First-principles data

compound	symmetry	case	functional	remark	result
MoV$_6$	C2/m, No. 12	-	PBEsol	-	wavenumber of the lowest-lying optical phonon at the Brillouin zone centre (negative if imaginary) 187.8 cm-1
Co$_4$Zn	I4/m, No. 87	(1 0 0) facet, 8.3 Å film	HISS	doubtful: it includes the strain energy of another functional's geometry	E$_{surf}$ 1.39 J/m^2
BeBr$_3$Cs	Cmc2$_1$, No. 36	(0 1 0) facet, 14.2 Å film	N12-SX	doubtful: the cells may differ in a second way, such as a distortion that only some of them made, so their differences needn't come from the stated change	computed direct band gap 5.734 eV
Pb$_3$S$_2$Se	Cm, No. 8	-	r2SCAN	-	unit cell dimension a 17.04 Å; lattice parameter b 4.165 Å; unit cell dimension c 10.54 Å